Simulation summary

At the r²SCAN level, CuZn (Pm-3m) (shear plane (112), shear direction [-1-11], remaining stresses zero) shows a lowest phonon frequency (over a small supercell's wavevectors without the translations, negative if imaginary, at 5.2% shear strain) of 0.70 THz. According to r²SCAN, CdTe (F-43m) (isotropic in-plane tensile strain, (110) orientation, out-of-plane lattice spacing optimized) has a lowest phonon frequency (over a small supercell's wavevectors without the translations, negative if imaginary, at 8% biaxial strain) of 0.94 THz and a lowest phonon frequency (over a small supercell's wavevectors without the translations, negative if imaginary, at 10% biaxial strain) of 0.82 THz. According to r²SCAN, NZr (Fm-3m) (shear plane (111), shear direction [-1-12], remaining stresses zero) (remark: past the first instability in r2SCAN) has a lowest phonon frequency (over a small supercell's wavevectors without the translations, negative if imaginary, at 21% shear strain) of -1.00 THz. According to r²SCAN, CoSn (P6/mmm) (CoSn-type crystal, [-12-10] shear loading on (0001), cell otherwise free to relax) (remark: run without spin, though a magnetic state lies lower at the highest stress) has a lowest phonon frequency (over a small supercell's wavevectors without the translations, negative if imaginary, at 21% shear strain) of 0.79 THz.